Simulation summary

1. PdPt2Sb2 (space group R-3m), +1% uniaxial strain along [1-100]: r2SCAN meta-GGA unit-cell parameter a 4.052 Å, lattice parameter c 21.24 Å, density 12.31 g/cm3, mean NN distance 2.655 Å, minimum first-shell distance around Pd 2.786 Å, longest Pd bond length in the first coordination shell 2.820 Å
2. Mg2Pd2Sn (space group Immm): HISS (remark: without LO-TO splitting) highest optical phonon frequency at Γ 294 cm^-1
3. VPO5 (space group P4/nmm): evGW0@r2SCAN calculated band gap 4.2 eV
4. TaIrGe (space group P-62m): r2SCAN meta-GGA density 15.90 g/cm3, mean NN distance 2.539 Å, unit-cell parameter a 6.486 Å, lattice parameter c 3.834 Å, mean bond length between the Ir site and its 12 nearest neighbours 2.804 Å